Simulation summary

Calculations on IrPdNi2Si4 (Pm) with DFT (PBEsol) yield a mean distance from the Ir site to its 10 nearest neighbours of 2.590 Å.